DFT results

crystal, symmetry, system, method, remark, result
theta-tantalum nitride, -, Mo incorporated on the Ta sublattice (Mo_Ta), RPBE, not checked against measurements, lowest eigenvalue of the elastic dipole tensor (positive for lattice expansion) -4.7 eV; median of the three elastic dipole tensor eigenvalues (positive when the crystal tends to expand) -3.0 eV; largest principal value of the elastic dipole tensor (positive for lattice expansion) -3.0 eV
O-site N dopant in a-InGaZnO4, -, -, HSE06 (relaxed in HSE06), "a learned potential made the glass; not checked against measurements, and a related check on crystals missed", standard deviation over sites of the effective correlation energy U 0.52 eV
pair of neighboring S vacancies in the same atomic plane of a freestanding GaS monolayer, -, -, DFT-HSE06, not checked against measurements, "association energy (neutral pair from neutral constituents, isolated defects minus complex) 0.09 eV"
a-C:H with a hydrogen content of 36 at.% (simulation cell C96H54), -, "one H2 molecule, guest in the most stable position of one cell, its centre 2.39 Å from the nearest atom of the empty glass, nearest guest–host pair H–H at 2.29 Å", rev-vdW-DF2 on r²SCAN+rVV10 geometries, not checked against measurements; the glass is a bond-switching model, incorporation energy relative to the isolated gas species (negative if bound) -0.02 eV
"F_Si in ZrSi2(021) (Si-terminated, top-plane site)", -, "axes c < a < b, F relaxes off the site", r²SCAN+rVV10 on rescaled rev-vdW-DF2 geometries, the same calculation in rev-vdW-DF2 missed its lab check on pure metals, "substitution energy of F for Si (F referenced to gas-phase HF minus ½ H2, Si to solid Si) -1.85 eV; segregation energy E_seg with respect to the same type of site at a depth of 5.6 Å (negative if this site is favoured) -2.88 eV"
fluorosilicate glass (SiOF) with 7% F (modelled as Si36F8O68), -, "one HF molecule, at one cell's bottleneck, centred 2.65 Å from the nearest atom of the undisturbed glass, closest contact H to O 2.19 Å", transition-state theory on r²SCAN+rVV10, not checked against measurements; the glass is a bond-switching model; may hold only below about 10^4 Pa; the gas only turns or shifts at the saddle; uncertain by an order of magnitude or more; a real film may be far more permeable, base-10 logarithm of the gas permeability of that cell in mol/(m·s·Pa) at 25 °C in the dilute limit -10.4
H/Si(100)-(2×1) at one H per dimer atom, -, "reaction Hacac → acac* + H* (by O-H scission, opening one of the surface's Si-Si bonds; Hacac = acetylacetone (enol)), at a gas pressure of 10 Pa, in a 1.18 nm² simulation cell", transition-state theory on rev-vdW-DF2//r²SCAN+rVV10, this method missed its lab check on sticking probabilities; the saddle may be that of another motion; with estimated vibrations, decadic logarithm of the rate coefficient in s⁻¹ for reaction out of the adsorbed state at 250 °C 0.2
Q³ α-cristobalite SiO2(101) surface (4.9 SiOH nm⁻²), -, "band of the symmetric C-H stretch of CH3 bonded to C (2 modes per cell) at the reacting site after the step O-H* + Hf(MeCp)2Me(OMe) → O-Hf(MeCp)2(OMe)* + CH4, cell area 1.6 nm²", DFT-PBEsol, not checked against measurements; the product may have lower forms, "infrared intensity I⊥ (per cell, field perpendicular to the surface plane) 4.9 km/mol"
amorphous phase of In-Ga-Zn-O with 1:3:6 cation stoichiometry, -, "O atom (of a hydroxyl; neighbours Ga at 1.90 Å (which has 4 O), Zn at 2.08 Å (4 O), Zn at 2.18 Å (4 O); H at 1.005 Å; 1.01 Å from the defect) at interstitial H (charge -1; as a hydroxyl; nearest metals Ga at 2.3 Å, Zn at 2.4 Å, Zn at 2.7 Å, Zn at 2.8 Å and In at 3.0 Å)", LAK ΔSCF on r²SCAN geometries, "a learned potential made the glass; metals trap two of the electrons, and in HSE06 such forms are almost never as stable as charge +1; without the cell's charged background, about 0.2 eV higher per unit of positive charge", O 1s core-level binding energy shift relative to the O average in the defect-free film 2.12 eV
SiH3Br(a) → SiH2Br(a) + H(a) on the Si-terminated (10-12) face of TaSi2, -, -, RPBE//rev-vdW-DF2, "it probably has a faster way to split; the reactant is unbound in this method, so this means little", activation barrier relative to the adsorbed reactant 0.85 eV
nickel monoaluminide, Pm-3m, B incorporated on the Al sublattice (B_Al), LAK + defect scattering theory, not checked against measurements, dilute-limit defect resistivity per at.% 3.86 μΩ cm per at.%
titanium monosilicide, Pnma, "Ti randomly substituted for Si, c = 12.0/100 per lattice site, or 24% relative to Si sites only", DFT-PBEsol, "the lattice partly rebuilt itself on relaxing; a cell changed shape, which a film might not allow", "RMS atomic displacement from lattice sites 0.29 Å; largest principal strain against the perfect crystal at equal volume (in any cell, uncertain by up to 2 points) 8.6 %"
isolated system of one neutral oxygen atom and one neutral mercury atom, -, "lowest state found, a positive value means Hg is the positive end of the dipole", scalar-relativistic r²SCAN, -, dipole moment function μ(R) at R = 0.5 Å -1.73 D; dipole moment function μ(R) at R = 0.6 Å -1.43 D; dipole moment function μ(R) at R = 0.7 Å -1.85 D; dipole moment function μ(R) at R = 0.8 Å -2.11 D; dipole moment function μ(R) at R = 0.9 Å -1.90 D; dipole moment function μ(R) at R = 1 Å -1.23 D
amorphous indium gallium zinc oxide (In:Ga:Zn = 3:1:1 in atomic ratio) with interstitial oxygen, -, "site giving a peroxo group in the 0 state, bound through one O to two In at 2.11 and 2.11 Å and through the other to Zn at 2.06 Å and In at 2.15 Å", HSE06 (relaxed in HSE06), "a learned potential made the glass; not checked against measurements, and a related check on crystals missed; the RPA puts such levels lower in energy; one site in one model", charge-state transition level (0/-2) under the CBM 0.83 eV
adatom of Ti on the Se face of free-standing Janus 2H-WSSe monolayer, -, -, dielectric-dependent range-separated hybrid r²SCAN, a charge is only barely stable, q_max (stable charge states) 2 e; lowest thermodynamically stable charge state -1 e
gaseous SnH(OH)3⁺, -, "doublet, cation of: hydridotrihydroxotin", ωB97X-D3(BJ), -, distance from central Sn to ligand H 1.667 Å; shortest Sn–O bond length (central atom to ligand) 1.892 Å; longest center-to-ligand Sn–O distance 2.012 Å; smallest H–Sn–O valence angle 115 deg; widest angle at tin between Sn–H and Sn–O bonds 131 deg; θ_min(O–Sn–O) 67 deg
elementary step HCOOH* → CHOH* + O* on CO-covered Ru(0001) with 5.9 preadsorbed CO per nm², -, surface cell area 1.02 nm², RPBE//rev-vdW-DF2, "the reactant is unbound in this method, so this means little", activation barrier relative to the adsorbed reactant 0.88 eV
β-Si3N4(0001) with 6.0 NH2 and 6.0 NH per nm², -, "band of the wag of NH2 bonded to two Si (one mode per cell) at the reacting site after the step N-MoCl4* + NH3 → N-MoCl3(NH2)* + HCl (earlier: MoCl5 binds at N-H and loses Cl as HCl; one surface proton had also moved), 1.5 nm² cell", rev-vdW-DF2, not checked against measurements; the product may have lower forms, "infrared intensity I⊥ (per cell, field perpendicular to the surface plane) 5.6 km/mol"
Se on In's site in free-standing monolayer InSe, -, -, r²SCAN+rVV10, not checked against measurements, E_f (q = 0) vs. solid Se and solid In 2.79 eV; formation energy at q = 0 under indium-rich conditions 3.99 eV; formation energy at q = 0 under selenium-rich conditions 1.59 eV
zinc-blende gallium arsenide, -, "Pb incorporated on the Ga sublattice (Pb_Ga), defect charge of +1", DFT-HSE06, "from a small supercell, whose images affect the defect strongly", Pb–As interatomic distance (4 closest As neighbours) 2.65 Å; longitudinal force constant ΦL(Pb–As) for the 4 As atoms nearest to Pb 6.9 eV/Å²
monoclinic hafnium oxide, P21/c, "F incorporated on the O sublattice paired with an interstitial H atom (F_O–H_i), O site, CN = 3 (Hf), d_avg = 2.08 Å, M = 1 μB (q = +1), 0 μB (q = 0), metastable at q = 0", HISS + one-dimensional multiphonon theory with HSE06 coupling, "one charge is never the lowest (negative U); a lower electronic state was found; near or past the s-wave limit, so it only shows fast capture; such values missed their lab check badly, and real capture can be far faster", "direct non-radiative multiphonon capture cross-section for electrons at 300 K, defect initially in charge state +1 2.9e-13 cm²"
"Y,F-codoped polar orthorhombic HfO2 (Pca2₁) with Y on 6.25% of cation sites and F on 3.12% of anion sites", -, "σ = 0, single SQS configuration, Hf30Y2O62F2", r²SCAN+rVV10, not checked against measurements, a 5.249 Å; lattice parameter b 5.038 Å; unit-cell edge c 5.070 Å
Cl-covered RuAl(110) (1.0 Cl/nm² on the terrace), -, "etch step *AlCl + *Cl → AlCl2(g) (the Al is an adatom, and takes Cl from the terrace), 1.00 nm² surface cell", rev-vdW-DF2//r²SCAN+rVV10, not checked against measurements; a higher saddle may lie on the way; its electronic state is in doubt; r2SCAN+rVV10's magnetism here may be an artefact, "ΔE‡ 0.48 eV; activation energy of the reverse reaction, measured from the adsorbed products 0.20 eV"
gaseous RuClBr2⁺, -, "triplet, cation of: dibromochlororuthenium", ωB97X-D3(BJ), a ground state's spin is unsure, zero-point vibrational energy (ZPVE) 0.089 eV